We ran PBEsol on rescaled r2SCAN geometries on a self-supporting film (orientation (001), thickness 1.14 nm) of TaP (I4₁md) (8-atomic-layer slab, asymmetrically terminated, topmost layer Ta, 300 K, J ∥ lower-σ in-plane <100> axis) (remark: not checked against measurements; functionals differ widely on its moments) and found that its width-normalised Sharvin conductance G_Sh/W is 6.49 G₀/nm, its Sharvin conductance per unit area is 0.444 ×10¹⁵ S/m², its ballistic conductance per unit area relative to bulk is 8.71 and its conductivity normalised by its bulk value at the same constant τ is 4.87.

We ran RPBE on rescaled r2SCAN geometries on a self-supporting film (orientation (100), thickness 0.66 nm) of Nb (Im3̄m) (4-monolayer film, J ∥ [001], 300 K) (remark: not checked against measurements; functionals differ widely on its moments) and found that its Sharvin conductance per width G_Sh/W at a Fermi-level offset of -0.2 eV is 9.90 G₀/nm, its Sharvin conductance per width G_Sh/W at a Fermi-level offset of -0.1 eV is 9.35 G₀/nm, its Sharvin conductance per width G_Sh/W at a Fermi-level offset of +0.1 eV is 10.8 G₀/nm and its Sharvin conductance per width G_Sh/W at a Fermi-level offset of +0.2 eV is 10.8 G₀/nm.

When a self-supporting film (orientation (111), thickness 1.86 nm) of Cu (Fm3̄m) (9 layers of atoms, upper face decorated with ordered fluorine adatoms (9 nm⁻²), J ∥ [101̄], T = 300 K) is calculated with PBEsol on rescaled r2SCAN geometries (remark: not checked against measurements), the Sharvin conductance per width G_Sh/W at a Fermi-level offset of -0.2 eV is 21.1 G₀/nm, the Sharvin conductance per width G_Sh/W at a Fermi-level offset of -0.1 eV is 21.5 G₀/nm, the Sharvin conductance per width G_Sh/W at a Fermi-level offset of +0.1 eV is 20.2 G₀/nm and the Sharvin conductance per width G_Sh/W at a Fermi-level offset of +0.2 eV is 20.5 G₀/nm.

We ran DFT-r2SCAN on a self-supporting film (orientation (111), thickness 1.12 nm) of RuAl (Pm3̄m) (thickness 13 atomic layers, two Al-terminated surfaces, plus an ordered top-side H adlayer, areal density 6.5 at./nm², T = 300 K, I ∥ [12̄1]) (remark: not checked against measurements) and found that its Sharvin conductance per width G_Sh/W at a Fermi-level offset of -0.2 eV is 12.5 G₀/nm, its Sharvin conductance per width G_Sh/W at a Fermi-level offset of -0.1 eV is 12.1 G₀/nm, its Sharvin conductance per width G_Sh/W at a Fermi-level offset of +0.1 eV is 10.4 G₀/nm and its Sharvin conductance per width G_Sh/W at a Fermi-level offset of +0.2 eV is 9.30 G₀/nm.